We ran RPBE on r2SCAN geometries on Pd_i in amorphous Ta$_{50}$C$_{25}$N$_{25}$ (relaxation started from the biggest holes in the network, averaged over sites) (remark: not checked against measurements; a learned potential made the glass; the glass settled further at some sites) and found that its formation energy in the Pd-rich limit (bulk Pd reference) is 0.46 eV.

When an O atom (bonded to 2 Ga and 1 Zn; 2.96 Å from the defect) at interstitial H (charge -1; as H on metal; nearest metals Zn at 1.8 Å, In at 2.0 Å, Zn at 2.0 Å, Ga at 3.1 Å and Zn at 3.6 Å) in amorphous In-Ga-Zn oxide (In:Ga:Zn = 1:3:2) is calculated with DFT-r2SCAN (remark: such values missed their lab check; a learned potential made the glass; usually not the lowest form at this charge; includes a lasting rearrangement of the glass), the C_Q(¹⁷O) is 4.96 MHz and the asymmetry parameter η of the electric field gradient tensor is 0.71.

When the As–Mn complex (AsN–MnGa) in wurtzite GaN (space group P6$_{3}$mc) (charge -1, spin 5/2, about C3v symmetry, nucleus: As with 3 Ga at 2.25 Å and 1 Mn at 2.35 Å, part of the defect, 2.35 Å from the atom with the most spin) is calculated with DD-PBE0 on HSE06 geometries (remark: the isotropic part lacks core polarization), the Fermi contact hyperfine constant of ⁷⁵As is 39.9 MHz and the axial hyperfine interaction parameter b for ⁷⁵As (where A∥ = a + 2b) is 1.21 MHz.

We ran HSE06-D3(BJ)//r2SCAN+rVV10 on the ligand transfer F* + AlH(CH3)2 → H* + AlF(CH3)2, which hands H to a top Al atom (originally bonded to 4 F and 2 O) on non-crystalline AlOF (1.39 nm² surface cell) (remark: not checked against measurements; one site of one small amorphous model; the ligand ends on another atom; the starting site has a lower form) and found that its reaction energy from the deepest bound state found to the separated products is 2.25 eV.

When an O atom (neighbours Ga at 1.83 Å (which has 4 O), Zn at 2.04 Å (4 O), Zn at 2.08 Å (4 O), Zn at 2.23 Å (5 O); 3.88 Å from the defect) at an O vacancy (charge +2; the missing O was bonded to 4 Zn; nearest metals Zn at 1.6 Å, Zn at 1.9 Å, Zn at 2.2 Å, Zn at 2.5 Å and Zn at 3.1 Å) in amorphous gallium zinc oxide with an atomic Ga:Zn ratio of 1:5 is calculated with LAK with a full core hole on r2SCAN geometries (remark: such values missed their lab check; a learned potential made the glass; includes a lasting rearrangement of the glass), the O K-edge NEXAFS onset shift referenced to the same atom without the defect is -0.59 eV and the O K-edge NEXAFS centroid shift referenced to the same atom without the defect is -0.12 eV.

When Ge(100)-(2×1) with one H on each dimer atom and adsorbed CF$_{4}$ (non-dissociative adsorption, θ = 0.78 nm⁻²) is calculated with ωB97M-V//r2SCAN+rVV10 (remark: not checked against measurements), the ΔE$_{ads}$ (negative means binding) is -0.21 eV.

We ran binary-encounter-Bethe (BEB) theory on G0W0 levels//ωB97X-D3(BJ) on gaseous BFI2 (name: fluorodiiodoborane) (remark: not checked against measurements) and found that its total electron impact ionisation cross-section at 70 eV is 13.0 Å², its total electron impact ionisation cross-section at 100 eV is 12.2 Å², its total electron impact ionisation cross-section at 200 eV is 9.19 Å², its total electron impact ionisation cross-section at 500 eV is 5.22 Å² and its total electron impact ionisation cross-section at 1000 eV is 3.13 Å².

We ran r2SCAN+rVV10 on the band of the Si-O stretch of OH bonded to Si (mixed with the motion of the slab's own bonds; the higher in wavenumber of 2 such; 2 modes per cell) at the reacting site after the step O-H* + Mo(NtBu)2(NMe2)2 → O-Mo(NtBu)2(NMe2)* + HNMe2 on hydroxylated α-cristobalite SiO$_{2}$(101) (single silanols, 4.9 OH/nm²) (cell area 1.6 nm²) (remark: such values missed their lab check in r2SCAN+rVV10; the product may have lower forms) and found that its harmonic vibrational frequency (intensity-weighted average) is 957 cm-1 and its harmonic frequency with H replaced by D is 942 cm-1.

When the protonolysis reaction W(CH$_{3}$)$_{5}$(OH)(g) + H$_{2}$O(g) → W(CH$_{3}$)$_{4}$(OH)$_{2}$(g) + CH$_{4}$(g) is calculated with transition-state theory with Eckart tunneling on PBE0-D3(BJ)//ωB97X-D3(BJ) (remark: the same calculation in ωB97M-V missed its lab check on rates), the log10 rate constant (cm3 molecule-1 s-1, 100 °C, high-P limit) is -20.9, the log10 rate constant (cm3 molecule-1 s-1, 200 °C, high-P limit) is -19.7, the log10 rate constant (cm3 molecule-1 s-1, 300 °C, high-P limit) is -18.8 and the log10 rate constant (cm3 molecule-1 s-1, 400 °C, high-P limit) is -18.2.

We ran HSE06 on r2SCAN geometries on a Ga atom (neighbours O at 1.89, 1.96, 2.00 and 2.01 Å; H at 1.63 Å; nearest metal Ga at 2.96 Å; 1.63 Å from the defect) at interstitial H (charge -1; as H on metal; nearest metals Ga at 1.6 Å, Ga at 1.8 Å, Ga at 2.9 Å, Ga at 3.1 Å and In at 3.2 Å) in amorphous indium gallium oxide with an atomic In:Ga ratio of 1:2 (remark: such values missed their lab check; a learned potential made the glass; usually not the lowest form at this charge; includes a lasting rearrangement of the glass; the sign means little, as η is near 1) and found that its C_Q(⁷¹Ga) is -11.7 MHz and its asymmetry parameter η of the electric field gradient tensor is 0.93.

We ran DFT-HSE06 on a vanadium interstitial in zincblende Si$_{0.5}$Ge$_{0.5}$ (atomically ordered alloy, minimum-energy site along the migration pathway) (remark: not checked against measurements) and found that its relaxation volume ΔV$_{rel}$ of the 0 charge state is 3.6 Å³.

When SiH$_{3}$Cl(a) → SiH$_{2}$Cl(a) + H(a) on Si-terminated t-WSi$_{2}$(112) predosed to a coverage of 8.0 Cl atoms/nm² (surface cell area 1.24 nm²) is calculated with rev-vdW-DF2 (remark: this method missed its lab check on clean surfaces' barriers; the surface itself rearranges; the layer has a lower arrangement that the search missed; the layer rearranges into a higher form than its reference, and a lower one may exist; may include a further rebuilding of the surface), the activation energy (E$_{a}$) relative to the adsorbed reactant state is 1.38 eV.

When the Be–S complex (BeAl–SN) in 2H-AlN (charge +1, spin 1/2, about Cs symmetry, nucleus: Al with 4 N at 1.89 to 1.90 Å, 1.9 Å from the atom with the most spin) is calculated with DFT-HSE06, the aluminum-27 nuclear quadrupole coupling eQV_zz/h is 3.36 MHz, the η$_{Q}$ is 0.28, the atomic spin population (Voronoi partitioning) is -0.004 electrons, the s-projected spin magnetization within the atom's PAW sphere is -0.003 electrons, the PAW-sphere p spin population of the atom is -0.005 electrons and the d contribution to the site's PAW-sphere spin magnetisation is 0.003 electrons.

We ran LAK on r2SCAN geometries on an O atom (bonded to 3 In and 1 Ga; 2.91 Å from the defect) at an O vacancy (charge 0; the missing O was bonded to 2 In and 1 Ga; nearest metals In at 1.7 Å, In at 1.9 Å, Ga at 2.6 Å, Ga at 3.1 Å and Ga at 3.4 Å) in amorphous mixed oxide of indium, gallium and zinc in the atomic proportions 3:2:1 (remark: such values missed their lab check; a learned potential made the glass) and found that its C_Q(¹⁷O) is -1.23 MHz.

We ran r2SCAN+rVV10//rev-vdW-DF2 on HCN(ads) on Rh(100) (remark: the same calculation in rev-vdW-DF2 missed its lab check on binding energies) and found that its adsorption Gibbs free energy ΔG$_{ads}$(T, p) at T = 200 °C and p = 10 Pa, harmonic approximation is -1.23 eV, its adsorption Gibbs free energy ΔG$_{ads}$(T, p) at T = 300 °C and p = 10 Pa, harmonic approximation is -0.97 eV and its adsorption Gibbs free energy ΔG$_{ads}$(T, p) at T = 400 °C and p = 10 Pa, harmonic approximation is -0.72 eV.

We ran LAK on r2SCAN geometries on an O atom (bonded to 1 Ga and 2 Zn; 3.44 Å from the defect) at an O vacancy with one H 3.1 Å away (charge -1; as H on metal; the missing O was bonded to 2 Ga and 1 Zn; the metals nearest to the vacant site are In at 1.8 Å, Zn at 2.1 Å, Ga at 2.7 Å, In at 3.0 Å and Ga at 3.1 Å) in amorphous In-Ga-Zn oxide (In:Ga:Zn = 1:1:2) (remark: such values missed their lab check; a learned potential made the glass; it may ionize in a larger cell; metals trap two of the electrons, and in HSE06 such forms are almost never as stable as charge +1) and found that its C_Q(¹⁷O) is 5.26 MHz.

When an O atom (bonded to 1 In and 2 Ga; 2.37 Å from the defect) at an O vacancy (charge +2; the missing O was bonded to 3 Ga; nearest metals Ga at 1.6 Å, Ga at 2.4 Å, Ga at 3.1 Å, In at 3.3 Å and Ga at 3.6 Å) in amorphous indium gallium oxide with an atomic In:Ga ratio of 1:5 is calculated with DFT-r2SCAN (remark: not checked against measurements; a learned potential made the glass; includes a lasting rearrangement of the glass; without the cell's charged background, about 0.2 eV higher per unit of positive charge; with the core hole its sign may differ), the ΔE$_{B}$(O 1s, initial state) with respect to the pristine-film O average is 0.30 eV and the ΔE$_{B}$(O 1s, initial state) with respect to the same site in the defect-free cell is 0.39 eV.

When interstitial O near the interface of SiO2 on the polar faces of Al0.25Ga0.75N (2.4 Å into the Al0.25Ga0.75N from interface 2, the N face, (000-1), of Al0.25Ga0.75N against SiO2, bonded to 2 Al + 2 Ga at charge +2, bonded to 2 Al + 1 Ga at charge -2, Fermi level at the VBM of Al0.25Ga0.75N, against O2 molecules) is calculated with DFT-HSE06 (remark: one site in one model; includes a wider rearrangement of the stack; the defect moves or rebonds away from this site; not checked against measurements), the E$_{f}$ (q = +2) is -2.58 eV.

When an O atom (bonded to H and C, and to Ti of the surface; donating an H bond to F) of intact adsorbed iPrOH on fluorinated anatase TiO$_{2}$(101) slab with F densities of 5.2 nm⁻² (terminal) and 5.2 nm⁻² (bridging) (surface coverage 0.86 nm⁻²) is calculated with PBEsol ΔSCF on r2SCAN+rVV10 geometries (remark: its lab check passed, but had no case like this), the binding energy E$_{b}$ of the oxygen 1s level with respect to the vacuum level of the surface without adsorbates (calibrated to one measured line) is 539.34 eV and the O 1s BE shift from the substrate signal is 2.08 eV.

We ran DFT (LDA) on Pca2₁ HfO$_{2}$ with Ca on 3.12% and Ta on 6.25% of the cation sites (σ = 0, Hf$_{29}$Ta$_{2}$CaO$_{64}$ SQS (one configuration), homogeneous P reversal through P4_2/nmc) (remark: not checked against measurements) and found that its switching barrier E$_{b}$ is 69.7 meV per formula unit, its E$_{reversed}$ − E$_{initial}$ (dopants fixed in place) is -3.8 meV per formula unit and its spontaneous polarisation along c, taken as half the switched charge is 56.9 μC cm⁻².

When gaseous Rh(CO)(PH3) (name: carbonyl(phosphine)rhodium) is calculated with G0W0@ωB97X-D3(BJ)//ωB97X-D3(BJ) (remark: not checked against measurements), the ionisation energy of occupied level 13, counted from the highest, degenerate levels grouped is 21.7 eV and the ionisation energy of occupied level 14, counted from the highest, degenerate levels grouped is 34.6 eV.

We ran r2SCAN on HSE06 geometries on Nb on C's site in C (space group Fd-3m) (charge 0, spin 1/2, about D2d symmetry, nucleus: C with 4 C at 1.54 to 1.56 Å, 2.96 Å from the atom with the most spin, mean of 4 alike) and found that its atomic spin population (Voronoi partitioning) is -0.001 electrons.

We ran r2SCAN + Boltzmann transport on α-WB (space group I4$_{1}$/amd) (remark: this method missed its lab check) and found that its phonon-limited electrical resistivity along a at 373 K is 17.6 micro-ohm cm, its ρ$_{c}$(373 K), phonon-limited is 24.4 micro-ohm cm and its direction-averaged phonon-limited resistivity at 373 K is 19.4 micro-ohm cm.

We ran G0W0@ωB97X-D3(BJ)//ωB97X-D3(BJ) on gaseous SnMe2(iPr) (name: isopropyldimethyltin) (remark: not checked against measurements) and found that its ionisation energy of occupied level 13, counted from the highest, degenerate levels grouped is 15.6 eV, its ionisation energy of occupied level 14, counted from the highest, degenerate levels grouped is 19.0 eV, its ionisation energy of occupied level 15, counted from the highest, degenerate levels grouped is 21.8 eV, its ionisation energy of occupied level 16, counted from the highest, degenerate levels grouped is 22.2 eV and its ionisation energy of occupied level 17, counted from the highest, degenerate levels grouped is 24.6 eV.